Simulation summary

GaPtNiCa2 (#44) was studied in HSE06, where its density of electronic states g(E) within roughly 0.2 eV on either side of the Fermi level equals 0.352 states/eV per atom, its polycrystalline shear modulus in the Voigt-Reuss-Hill approximation equals 32.12 GPa, its E_VRH equals 83.30 GPa, its ν_VRH equals 0.297, its speed of sound (longitudinal, polycrystalline) equals 4.120 km/s and its aggregate shear-wave velocity V_S equals 2.216 km/s.

Mg4RhAg (P4/mmm) was studied in LDA, where its density of electronic states g(E) within roughly 0.2 eV on either side of the Fermi level equals 0.277 states/eV per atom.

Within vdW-DF-C09, Sc3CuO (Pm-3m) is found to have a density of electronic states g(E) within roughly 0.2 eV on either side of the Fermi level of 0.994 states/eV per atom.

Within LDA, W3Rh5 (Amm2) (at 1.5 GPa) is found to have a density of electronic states g(E) within roughly 0.2 eV on either side of the Fermi level of 0.799 states/eV per atom.

Mn2WSi (#225) was studied in r2SCAN, where its density of electronic states g(E) within roughly 0.2 eV on either side of the Fermi level equals 0.326 states/eV per atom, its ⟨v_F⟩ equals 2.180 10⁵ m/s, its polycrystalline shear modulus in the Voigt-Reuss-Hill approximation equals 157.5 GPa, its E_VRH equals 402.2 GPa, its c11 equals 507.9 GPa and its c12 equals 196.9 GPa.

Within r2SCAN, CuO (#131) is found to have a density of electronic states g(E) within roughly 0.2 eV on either side of the Fermi level of 0.541 states/eV per atom and a ⟨v_F⟩ of 3.051 10⁵ m/s.

Au2Si (#63) was studied in r2SCAN, where its density of electronic states g(E) within roughly 0.2 eV on either side of the Fermi level equals 0.195 states/eV per atom and its total-energy difference E − E_Fm-3m equals 30.32 meV/atom.

Within r2SCAN, Rh7Ru (#225) (on the lattice of RuPt7) (remark: doubtful) is found to have a density of electronic states g(E) within roughly 0.2 eV on either side of the Fermi level of 1.474 states/eV per atom.

Within MS2, Cu3Pt (#221) (+2.4% biaxial strain in the (001) plane) is found to have a density of electronic states g(E) within roughly 0.2 eV on either side of the Fermi level of 0.472 states/eV per atom and a ⟨v_F⟩ of 5.640 10⁵ m/s.

Within PBEsol, SnEuSeTe (#166) (remark: doubtful) is found to have a density of electronic states g(E) within roughly 0.2 eV on either side of the Fermi level of 0.861 states/eV per atom.

Within PBEsol, delta-AuSn (P63/mmc) (+0.5% uniaxial strain along [11-20]) is found to have a density of electronic states g(E) within roughly 0.2 eV on either side of the Fermi level of 0.322 states/eV per atom, a ⟨v_F⟩ of 11.38 10⁵ m/s, an orientationally averaged unscreened plasma frequency of 7.351 eV and an orientation-averaged ρλ product of 10.91 10⁻¹⁶ Ω m².

PtV8 (#139) was studied in WC, where its density of electronic states g(E) within roughly 0.2 eV on either side of the Fermi level equals 1.024 states/eV per atom.